1. high-k/metal gate stack (TiC, 2.1 nm HfO₂, 0.5 nm SiO₂ IL) with 1 Al at the cap plane, 3 atom(s) missing from the O plane, 4 missing from the contact plane and 3 N + 1 O present in the second plane: our DFT code (PBE) threshold voltage 0.556 V, log10 of the gate leakage -5.49 A/cm², channel charge 2.33 10¹²/cm², effective work function 4.75 eV, work of separation 9.85 J/m²
2. ZrN-gated HfO₂/SiO₂ (t_HfO₂ = 2.3 nm, t_SiO₂ = 0.7 nm, Ti ×1 and Zr ×1 in cap plane, VO ×3 in O plane, vacancy ×4 in contact plane, O ×3 in 2nd plane): drift-diffusion with the PBEsol/HSE06 barrier threshold voltage -0.179 V
3. TaC gate on 1.2 nm HfO₂ with a 0.4 nm SiO₂ interfacial layer and 3 C in the oxygen plane: our DFT code (LDA) threshold voltage 0.385 V, channel charge 7.33 10¹²/cm², effective work function 4.57 eV, work of separation 9.44 J/m²
4. TiN/HfO₂ (1.9 nm)/SiO₂ (0.7 nm) stack with 3 Zr in the cap plane, 3 N in the O plane and 4 Ga in the contact plane: our DFT code (r2SCAN) threshold voltage 0.373 V, channel charge 4.73 10¹²/cm², effective work function 4.58 eV
5. NbN on 1.8 nm HfO2 and 1 nm SiO2, cap plane with 1 Sr, oxygen plane with 3 N, second plane with 2 vacant: our DFT code (r2SCAN) threshold voltage 0.383 V, log10 of the gate leakage -6.13 A/cm², effective work function 4.60 eV
6. NbC/HfO₂ (2.8 nm)/SiO₂ (0.6 nm) gate stack with 3 vacancies in the oxygen plane and 4 in the contact plane: VASP (PBE) threshold voltage 0.216 V, log10 of the gate leakage -7.44 A/cm², channel charge 6.74 10¹²/cm², effective work function 4.43 eV
7. WC on 2.1 nm HfO2 and 0.5 nm SiO2, oxygen plane with 3 C: our DFT code (LDA) threshold voltage 0.371 V, log10 of the gate leakage -4.42 A/cm², channel charge 5.53 10¹²/cm², effective work function 4.57 eV, work of separation 8.62 J/m²